Computed values

Mg diffusion in fcc Cu along the Σ3 (111) symmetric tilt grain boundary with tilt axis [1-10] by RPBE (remark: the same calculation in r2SCAN missed its lab check) -> vacancy-mediated migration barrier of substitutional Mg on Cu sites along [1-10], as an Mg–vacancy pair 0.64 eV, vacancy-mediated migration barrier of substitutional Mg on Cu sites along [11-2], as an Mg–vacancy pair 0.64 eV